Relaxed structures from a DFT study of randomly placed interstitial F atoms in Al3Sc (Pm-3m); 2.9 per 100 lattice sites

They can include metastable forms, forms that only their symmetry keeps from distorting, and reference structures, such as a clean host or a free molecule. Many lattices were held, and may come from another functional. Learned potentials proposed many of the starting structures, and made any amorphous part.

A periodic cell (156 Al, 6 F and 52 Sc atoms), relaxed in PBEsol with the lattice free:
214
Lattice="-0.0118 8.1984 -12.3021 -0.004 12.3305 8.2233 16.4124 -0.011 0.0084" pbc="T T T"
Sc 4.06 8.202 -12.272
Sc 8.194 8.199 -12.274
Al 14.342 8.147 -10.247
Al 2.034 8.198 -10.243
Al 6.13 8.19 -10.23
Al 10.186 8.311 -10.237
Al -0.01 10.249 -10.247
Al 12.333 10.237 -10.239
Al 4.072 10.255 -10.225
Al 8.157 10.255 -10.219
F 10.258 13.118 -9.008
Al 6.138 6.148 -8.199
Al 10.232 6.138 -8.202
Al 2.043 6.16 -8.216
Sc 0.006 8.216 -8.212
Sc 4.085 8.198 -8.188
Sc 8.174 8.191 -8.171
Sc 12.292 8.211 -8.174
Al 10.235 10.228 -8.162
Al 14.361 10.243 -8.201
Al 2.039 10.26 -8.194
Al 6.127 10.252 -8.185
Sc 4.09 12.309 -8.187
Sc 8.142 12.31 -8.182
Sc 12.348 12.299 -8.193
Sc 16.396 12.293 -8.19
Al 6.126 14.364 -8.165
Al 14.36 14.351 -8.179
Al 14.405 6.191 -8.084
Al 10.253 14.607 -7.921
Al 12.282 6.138 -6.157
Al 10.238 8.203 -6.152
Al 14.37 8.222 -6.168
Al 12.313 10.271 -6.156
Al 2.041 12.319 -6.157
Al 6.149 4.105 -6.145
Al 2.019 4.21 -6.102
Al 8.19 6.149 -6.143
Al 0.015 6.18 -6.14
Al 4.096 6.164 -6.141
Al 2.044 8.211 -6.146
Al 6.132 8.198 -6.138
Al 0.013 10.255 -6.146
Al 4.086 10.261 -6.147
Al 8.157 10.272 -6.146
Al 6.128 12.304 -6.14
Al 10.245 12.329 -6.113
Al 14.353 12.282 -6.147
Al 16.396 14.343 -6.146
Al 4.088 14.367 -6.147
Al 8.171 14.376 -6.128
Al 12.31 14.356 -6.128
Al 2.026 16.389 -6.137
Al 14.36 16.407 -6.131
Al 6.128 16.465 -6.148
Al 10.255 16.502 -6.052
Al 14.359 5.887 -4.367
Al 10.289 10.315 -4.209
Al 14.398 18.518 -4.175
Sc 0.023 4.075 -4.103
Sc 4.104 4.142 -4.068
Sc 8.216 4.109 -4.102
Sc 12.29 4.055 -4.121
Al 10.254 6.14 -4.1
Al 2.043 6.166 -4.083
Al 6.155 6.17 -4.1
Sc 0.033 8.226 -4.089
Sc 4.073 8.209 -4.093
Sc 8.197 8.197 -4.137
Sc 12.28 8.211 -4.141
Al 2.047 10.26 -4.109
Al 6.13 10.261 -4.1
Al 14.353 10.288 -4.079
Sc -0.007 12.302 -4.125
Sc 4.081 12.318 -4.118
Sc 8.174 12.345 -4.097
Sc 12.303 12.313 -4.083
Al 14.344 14.349 -4.096
Al 2.043 14.359 -4.109
Al 6.121 14.384 -4.098
Al 10.247 14.373 -4.085
Sc 0 16.413 -4.118
Sc 4.081 16.421 -4.088
Sc 8.161 16.415 -4.06
Sc 12.31 16.411 -4.101
Al 2.018 18.473 -4.066
Al 6.127 18.492 -4.102
Al 10.239 18.473 -4.047
F 14.315 7.369 -3.262
Al 0.01 2.047 -2.055
Al 12.333 2.037 -2.061
Al 14.387 4.096 -2.063
F 9.011 9.008 -2.077
Al 4.109 10.265 -2.051
Al 2.055 12.293 -2.054
Al -0.011 14.283 -2.122
Al 4.071 14.387 -2.08
Al 8.216 2.042 -2.041
Al 4.089 2.055 -2.035
Al 2.059 4.087 -2.033
Al 6.155 4.114 -2.035
Al 10.254 4.103 -2.042
Al 12.309 6.014 -1.985
Al 0.106 6.105 -1.996
Al 8.21 6.114 -2.037
Al 4.089 6.165 -2.036
Al 10.523 7.946 -2.028
Al 2.044 8.223 -2.039
Al 6.107 8.204 -2.048
Al 12.257 10.243 -2.034
Al 0.006 10.272 -2.049
Al 7.937 10.513 -2.041
Al 10.226 12.285 -2.03
Al 14.339 12.282 -2.039
Al 6.072 12.412 -2.039
Al 12.281 14.318 -2.026
Al 8.203 14.378 -2.023
Al 14.596 16.18 -2.039
Al 2.037 16.438 -2.037
Al 6.129 16.445 -2.026
Al 10.202 16.416 -2.019
F 13.076 17.217 -1.994
Al 4.097 18.484 -2.028
Al 8.184 18.479 -2.017
Al 16.358 18.454 -2.026
Al 12.043 18.743 -2.022
Al 14.364 8.479 -1.789
Al 1.803 14.354 -0.228
Al 10.259 1.993 -0.111
Sc 0.013 0.013 -0.001
Sc 12.318 0.014 -0.024
Al 14.38 2.034 0.002
Al 2.051 2.056 0.019
Sc 0.01 4.085 0.014
Sc 4.095 4.106 0.017
Sc 8.18 4.088 0.005
Sc 12.344 4.058 0.012
Al 2.056 6.143 0.022
Al 6.135 6.163 -0.008
Al 14.39 6.161 -0.023
Sc 0.026 8.222 0.027
Sc 4.063 8.218 0.002
Sc 8.212 8.215 0.033
Al 2.038 10.263 0.002
Al 6.138 10.259 0.013
Sc 4.081 12.28 0.005
Sc 8.208 12.33 0.031
Sc 12.303 12.312 0.034
Sc 16.398 12.28 0.028
Al 14.351 14.341 0.006
Al 6.181 14.381 0.03
Al 10.248 14.365 0.03
Sc 0.002 16.438 0.027
Sc 8.186 16.429 0.033
Sc 4.097 16.478 0.015
Al 6.139 2.101 0.118
Al 10.257 6.116 0.059
Sc 12.314 8.216 0.065
Al 10.305 10.307 0.126
Al 14.355 10.312 0.125
Sc 12.283 16.399 0.061
F 3.314 14.395 0.82
Al 10.256 3.809 1.825
Al 8.104 6.192 2.016
Al 12.434 6.192 2.024
Al 6.126 8.121 1.995
Al 6.149 12.313 2.026
Al 0.038 14.362 2.048
Al 14.365 16.299 2.021
Al 2.05 4.103 2.066
Al 6.133 4.128 2.075
Al 14.382 4.104 2.057
Al -0.001 6.153 2.057
Al 4.082 6.151 2.06
Al 2.044 8.206 2.065
Al 10.266 8.168 2.096
Al 14.381 8.207 2.079
Al 0.002 10.259 2.084
Al 4.08 10.259 2.064
Al 8.217 10.262 2.07
Al 12.306 10.273 2.1
Al 2.007 12.222 2.119
Al 10.259 12.333 2.086
Al 14.36 12.333 2.097
Al 8.207 14.37 2.087
Al 12.292 14.352 2.073
Al 10.242 16.41 2.066
Al 4.337 14.364 2.355
Al 6.138 10.01 3.866
Al 2.042 6.151 4.104
Sc -0.003 8.205 4.115
Sc 4.069 8.19 4.109
Sc 8.202 8.213 4.117
Sc 12.34 8.232 4.14
Al 2.034 10.246 4.13
Al 10.26 10.262 4.114
Al 14.37 10.267 4.132
Sc -0.002 12.325 4.124
Sc 4.056 12.292 4.148
Sc 8.25 12.316 4.123
Sc 12.306 12.318 4.131
Al 2.071 14.373 4.088
Al 10.25 14.366 4.137
Al 14.368 14.36 4.124
Al 6.21 14.432 4.228
F 6.151 11.542 4.904
Al 3.987 10.22 6.226
Al 8.282 10.233 6.232
Al 0.013 10.279 6.159
Al 12.321 10.28 6.179
Al 2.039 12.335 6.176
Al 10.259 12.294 6.167
Al 14.375 12.328 6.167
Al 6.145 12.574 6.444

A periodic cell (156 Al, 6 F and 52 Sc atoms), relaxed in PBEsol with the lattice free:
214
Lattice="-12.3163 -8.2134 -4.1148 -8.2083 4.1173 12.3155 -4.1138 12.321 -8.2065" pbc="T T T"
Sc -16.408 4.097 -12.297
Al -14.372 4.106 -10.266
Al -12.331 6.154 -10.272
Al -14.366 -2.031 -8.209
Al -14.381 2.059 -8.225
Sc -16.431 4.094 -8.231
Sc -12.334 4.109 -8.233
Al -14.38 6.163 -8.208
Al -10.282 6.161 -8.213
Sc -12.317 8.212 -8.228
Sc -8.228 8.194 -8.205
Al -6.167 10.248 -8.201
Al -12.331 -2.043 -6.15
Al -14.369 0.018 -6.161
Al -16.433 2.051 -6.17
Al -12.33 2.074 -6.162
Al -8.31 2.121 -6.205
Al -18.483 4.103 -6.173
Al -14.381 4.099 -6.174
Al -10.297 4.114 -6.17
Al -16.529 6.145 -6.228
Al -12.334 6.167 -6.209
Al -8.221 6.166 -6.165
Al -10.277 8.223 -6.167
Al -6.161 8.209 -6.164
Al -14.4 8.254 -6.173
Al -8.21 10.254 -6.164
Al -4.109 10.261 -6.161
Al -6.155 12.306 -6.16
Al -10.279 0.109 -6.109
Al -14.633 6.164 -4.383
Sc -12.31 -4.098 -4.101
Al -10.268 -2.051 -4.106
Al -14.361 -2.04 -4.118
Sc -16.416 0.011 -4.111
Sc -12.323 0.02 -4.096
Sc -8.263 0.011 -4.102
Al -18.461 2.049 -4.105
Al -14.383 2.059 -4.118
Al -10.28 2.084 -4.091
Sc -16.449 4.087 -4.118
Sc -12.327 4.081 -4.111
Sc -8.242 4.149 -4.109
Sc -4.078 4.177 -4.13
Al -18.493 6.143 -4.089
Al -10.239 6.179 -4.115
Al -6.162 6.188 -4.128
Sc -16.468 8.206 -4.085
Sc -12.308 8.232 -4.125
Sc -8.2 8.22 -4.122
Sc -4.104 8.222 -4.109
Al -10.269 10.256 -4.127
Al -6.151 10.256 -4.121
Sc -8.191 12.301 -4.138
Al -14.33 10.218 -4.014
Al -6.182 2.357 -3.895
F -13.132 6.167 -3.304
Al -12.297 -6.161 -2.056
Al -14.359 -4.097 -2.06
Al -10.259 -4.127 -2.068
Al -12.319 -2.053 -2.065
Al -8.212 -2.056 -2.079
Al -16.408 -2.041 -2.072
Al -18.467 0.024 -2.061
Al -14.368 0.016 -2.068
Al -10.269 0.001 -2.06
F -3.337 0.791 -2.064
Al -12.325 2.058 -2.056
Al -10.267 4.122 -2.053
Al -16.393 6.16 -2.064
Al -8.246 6.198 -2.052
Al -4.078 6.189 -2.05
Al -10.26 8.24 -2.051
Al -6.14 8.192 -2.054
Al -8.093 10.209 -2.054
Al -10.005 12.045 -2.051
Al -6.204 -0.011 -2.012
Al -16.437 2.052 -2.046
Al -8.22 2.069 -2.048
Al -4.322 2.353 -2.032
Al -14.421 4.01 -2.008
Al -18.466 4.109 -2.042
Al -2.058 4.094 -2.041
Al -6.2 4.307 -2.015
Al -20.522 6.168 -2.034
Al -18.481 8.197 -2.035
Al -14.416 8.312 -1.976
Al -12.312 10.22 -2.033
Al -16.446 10.263 -2.029
Al -8.263 14.333 -2.049
Al -12.067 6.179 -1.792
Al -10.222 -2.106 -0.123
Sc -12.325 0.002 -0.052
Al -14.385 -6.178 -0.041
Sc -16.411 -4.108 -0.021
Sc -12.334 -4.129 -0.035
Al -14.373 -2.058 -0.02
Al -6.157 -2.055 0.008
Sc -16.415 -0.014 -0.039
Sc -8.205 0.007 -0.007
Sc -4.102 -0.013 0.045
Al -18.472 2.047 0.03
Al -14.366 2.051 -0.017
Al -10.266 2.061 -0.01
Al -6.152 2.062 -0.003
Sc -20.521 4.123 -0.01
Sc -16.431 4.129 0.001
Sc -12.305 4.109 0.017
Sc -8.214 4.129 0.004
Sc -4.094 4.152 0.023
Al -22.573 6.162 0.008
Al -18.473 6.162 0.008
Al -14.354 6.17 -0.031
Al -6.154 6.197 0.022
Sc -20.531 8.216 0.006
Sc -16.442 8.208 0.02
Sc -12.31 8.233 0.047
Sc -8.196 8.226 0.016
Al -18.488 10.263 0.004
Al -14.384 10.274 0.038
Al -10.255 10.264 0.021
Sc -12.322 12.304 0.045
Sc -8.184 12.304 0.034
Al -2.001 2.103 0.101
Al -10.213 6.178 0.106
Al -10.204 14.41 0.104
Al -18.475 -0.237 1.782
Al -14.441 -4.223 2.042
Al -12.585 -2.317 2.043
Al -16.43 -2.072 2.048
Al -8.246 -2.038 2.042
F -11.524 -0.803 2.037
Al -14.417 -0.027 2.03
Al -6.145 -0.011 2.046
Al -20.626 2.121 2
Al -16.327 2.099 1.986
Al -12.323 2.089 2.035
Al -4.103 2.058 2.036
Al -22.592 4.13 2.039
Al -14.364 4.148 2.033
Al -6.137 4.117 2.03
Al -20.525 6.17 2.045
Al -18.485 12.324 2.05
Al -10.006 0.246 2.054
Al -8.115 2.115 2.052
Al -18.481 4.083 2.065
Al -10.26 4.105 2.053
Al -16.424 6.172 2.053
Al -12.334 6.184 2.063
Al -8.2 6.173 2.053
Al -18.487 8.232 2.05
Al -14.384 8.202 2.06
Al -10.259 8.241 2.065
Al -16.433 10.269 2.059
Al -12.332 10.28 2.064
Al -8.189 10.276 2.064
Al -14.381 12.323 2.066
Al -10.247 12.309 2.065
Al -12.217 14.323 2.068
F -18.479 0.797 3.315
Al -14.368 1.997 4.011
Al -6.095 2.102 4.01
Al -6.149 6.104 4.016
Sc -16.412 -4.117 4.112
Al -18.477 -2.097 4.104
Al -14.383 -2.061 4.119
Sc -20.553 0.023 4.112
Sc -16.408 -0.02 4.11
Sc -12.34 -0.012 4.133
Sc -8.187 -0.008 4.095
Al -10.273 2.056 4.106
Sc -20.555 4.15 4.105
Sc -16.423 4.137 4.083
Sc -12.305 4.131 4.083
Sc -8.218 4.136 4.081
Al -18.492 6.191 4.08
Al -14.377 6.172 4.143
Al -10.261 6.196 4.079
Sc -16.434 8.239 4.096
Sc -8.219 8.229 4.073
Sc -12.324 8.25 4.091
Al -14.381 10.276 4.109
Al -10.269 10.294 4.099
Sc -12.32 12.32 4.108
Al -18.488 2.325 4.358
Al -14.373 3.869 5.901
Al -10.318 4.221 6.147
Al -8.196 6.179 6.144
Al -12.234 6.258 6.097
Al -10.243 8.249 6.132
Al -12.319 10.294 6.148
Al -18.456 -4.087 6.165
Al -20.577 -2.056 6.155
Al -16.404 -2.053 6.161
Al -18.482 -0.017 6.199
Al -14.382 0.004 6.159
Al -10.298 -0.027 6.165
F -7.397 0.803 6.179
Al -12.321 2.047 6.154
Al -16.43 2.051 6.163
Al -8.467 2.31 6.152
Al -6.168 4.067 6.156
Al -14.379 8.219 6.159
F -14.351 4.904 7.448
Al -10.213 6.241 8.11
Al -18.474 -2.051 8.194
Sc -16.426 -0.013 8.213
Sc -12.329 -0.021 8.209
Al -14.371 2.015 8.206
Al -10.27 2.039 8.215
Sc -12.286 4.109 8.179
Sc -8.205 4.117 8.213
Al -12.323 2.011 10.264
Al -10.014 3.849 10.277

A periodic cell (156 Al, 6 F and 52 Sc atoms), relaxed in PBEsol with the lattice free:
214
Lattice="-4.103 12.3134 0.0021 -0.0024 -0.0036 -16.4091 -16.423 -4.1081 -0.0033" pbc="T T T"
Al -14.372 -2.056 -16.398
Sc -16.408 -0.015 -16.356
Sc -12.31 0.009 -16.381
Sc -8.228 0.025 -16.376
Sc -4.085 0.016 -16.385
Al -6.174 2.05 -16.392
Al -14.365 2.053 -16.397
Al -10.265 2.055 -16.393
Al -2.051 2.053 -16.396
Sc -16.427 4.132 -16.395
Sc -8.209 4.092 -16.388
Sc -4.145 4.093 -16.368
Al -10.252 6.113 -16.404
Al -14.361 6.164 -16.376
Al -6.158 6.151 -16.39
Sc -16.426 8.203 -16.399
Sc -12.341 8.203 -16.392
Sc -8.152 8.191 -16.386
Sc -4.133 8.219 -16.395
Al -6.155 10.261 -16.393
Sc -4.108 12.299 -16.394
Al -2.117 6.21 -16.297
Al -10.262 10.51 -16.132
Al -16.425 -2.062 -14.359
Al -12.324 -2.044 -14.357
Al -14.37 -0.002 -14.351
Al -16.439 2.058 -14.353
Al -14.369 4.091 -14.393
Al -10.259 4.106 -14.358
Al -2.061 4.104 -14.354
Al -16.443 6.153 -14.352
Al -12.315 6.158 -14.36
Al -8.196 6.159 -14.353
Al -18.484 8.203 -14.361
Al -14.371 8.317 -14.409
Al -8.213 -2.04 -14.343
Al -10.266 -0.01 -14.345
Al -2.057 -0.007 -14.345
Al -6.16 0.103 -14.285
Al -12.297 2.056 -14.347
Al -8.222 2.059 -14.339
Al -4.103 2.059 -14.341
Al -18.494 4.111 -14.346
Al -6.167 4.099 -14.341
Al -4.124 6.164 -14.338
Al -10.254 8.201 -14.315
Al -6.158 8.21 -14.339
Al -8.202 10.26 -14.337
Al -4.108 10.262 -14.35
Al -14.376 6.416 -12.56
Al -14.379 -2.059 -12.31
Al -10.269 -2.053 -12.298
Sc -16.436 -0.016 -12.328
Sc -12.312 -0.014 -12.309
Sc -8.22 0 -12.295
Sc -4.106 0.007 -12.291
Sc -0.013 -0.002 -12.316
Al -14.373 2.009 -12.324
Al -10.26 2.048 -12.314
Al -6.165 2.07 -12.28
Al -2.063 2.051 -12.321
Sc -16.476 4.095 -12.304
Sc -12.262 4.092 -12.318
Sc -8.223 4.113 -12.315
Sc -4.111 4.106 -12.315
Al -18.493 6.159 -12.314
Al -10.253 6.162 -12.315
Al -6.165 6.162 -12.309
Al -2.068 6.154 -12.317
Sc -16.448 8.224 -12.317
Sc -12.294 8.23 -12.302
Sc -8.206 8.208 -12.292
Sc -4.112 8.215 -12.303
Al -10.258 10.266 -12.302
Al -6.159 10.261 -12.302
F -14.315 4.892 -11.531
Al -16.447 -2.059 -10.294
Al -12.309 -2.066 -10.279
Al -14.374 0.005 -10.284
Al -10.258 -0.019 -10.268
Al -6.166 -0.008 -10.264
Al -2.062 0 -10.269
Al -16.439 2.033 -10.278
Al -12.298 2.045 -10.276
Al -8.225 2.061 -10.277
Al -4.107 2.057 -10.272
Al -18.502 4.104 -10.268
Al -10.247 4.106 -10.265
Al -6.172 4.123 -10.28
Al -2.069 4.088 -10.285
Al -8.21 6.159 -10.263
Al -4.128 6.155 -10.281
Al -18.501 8.199 -10.279
Al -14.365 8.17 -10.289
Al -10.245 8.214 -10.251
Al -6.168 8.211 -10.268
Al -12.321 10.247 -10.259
Al -8.212 10.259 -10.26
Al -4.119 10.267 -10.269
Al -16.521 6.176 -10.231
Al -12.195 6.197 -10.219
Al -14.376 3.834 -10.019
Al -14.422 -2.074 -8.326
Sc -4.106 -0.007 -8.26
Al -6.212 2.101 -8.335
Al -14.362 6.107 -8.286
Al -2.115 6.115 -8.327
Sc -16.43 8.179 -8.255
Al -10.282 -2.077 -8.208
Sc -16.427 -0.031 -8.245
Sc -12.302 0.005 -8.249
Sc -8.224 -0.022 -8.245
Sc -0.02 0.003 -8.229
Al -10.239 2.049 -8.224
Al -2.059 2.054 -8.218
Sc -16.452 4.093 -8.235
Sc -12.268 4.08 -8.208
Sc -8.207 4.115 -8.218
Sc -4.117 4.115 -8.24
Al -18.502 6.16 -8.211
Al -10.241 6.156 -8.193
Al -6.161 6.152 -8.209
Sc -12.307 8.199 -8.219
Sc -8.2 8.192 -8.212
Sc -4.149 8.221 -8.239
Al -10.259 10.245 -8.216
Al -6.183 10.271 -8.232
Al -14.357 1.985 -8.121
Al -12.524 -2.093 -6.457
Al -16.436 -2.066 -6.162
Al -2.038 0.01 -6.161
Al -10.213 0.101 -6.206
F -4.932 0.806 -6.212
Al -12.296 2.042 -6.159
Al -8.153 2.034 -6.174
Al -3.848 2.301 -6.161
Al -14.314 4.112 -6.164
Al -10.234 4.058 -6.172
Al -6.141 4.076 -6.167
Al -1.993 4.23 -6.163
Al -18.764 4.335 -6.157
Al -12.301 6.126 -6.185
Al -8.19 6.137 -6.166
Al -16.427 6.188 -6.173
Al -4.099 6.186 -6.167
Al -14.339 8.059 -6.23
Al -18.484 8.203 -6.163
Al -10.258 8.22 -6.165
Al -6.167 8.203 -6.164
Al -8.209 10.219 -6.156
Al -4.218 10.32 -6.16
Al -6.412 -0.301 -6.149
Al -14.315 -0.121 -6.15
Al -16.158 1.792 -6.141
F -17.22 3.307 -6.125
Al -12.456 10.194 -6.139
F -11.555 -2.081 -4.897
Al -10.25 6.089 -4.211
Al -14.41 -2.067 -4.097
Sc -16.419 -0.029 -4.101
Sc -12.289 0.038 -4.093
Sc -8.209 0.012 -4.076
Sc -4.112 -0.001 -4.076
Al -14.346 2.049 -4.096
Al -2.055 2.048 -4.097
Al -10.245 2.054 -4.099
Sc -16.396 4.149 -4.08
Sc -12.288 4.087 -4.107
Sc -8.204 4.099 -4.106
Sc -4.144 4.107 -4.099
Al -6.157 6.146 -4.105
Al -18.484 6.152 -4.088
Al -14.356 6.151 -4.1
Al -2.172 6.17 -4.069
Sc -16.429 8.16 -4.083
Sc -12.319 8.164 -4.116
Sc -8.178 8.177 -4.121
Sc -4.15 8.229 -4.072
Al -10.248 10.223 -4.06
Al -6.162 10.278 -4.093
Sc -4.103 12.304 -4.094
Al -6.216 2.084 -4.005
Al -10.042 -2.051 -3.848
Al -10.254 7.933 -2.295
Al -2.041 0.014 -2.05
Al -8.087 10.307 -2.088
Al -16.403 -2.103 -2.038
Al -12.326 -2.051 -2.003
Al -8.2 -2.004 -2.011
Al -14.306 0.005 -2.048
Al -10.267 0.016 -2.034
Al -6.157 -0.044 -2.009
F -17.195 0.771 -2.002
Al -4.21 1.999 -2.034
Al -12.306 2.053 -2.04
Al -8.215 2.057 -2.026
Al -16.172 2.316 -2.045
Al -2.33 3.872 -2.039
Al -18.473 4.079 -2.033
Al -10.251 4.102 -2.044
Al -6.175 4.115 -2.029
Al -14.308 4.206 -2.045
Al -8.198 6.145 -2.041
Al -4.096 6.14 -2.019
Al -16.427 6.163 -2.037
Al -12.299 6.153 -2.042
Al -18.474 8.199 -2.04
Al -14.372 8.199 -2.04
Al -6.157 8.199 -2.039
Al -4.109 10.263 -2.036
F -10.168 9.004 -0.789
Al -10.27 -2.031 -0.011
Sc -12.302 4.095 0
Al -18.489 6.155 -0.005
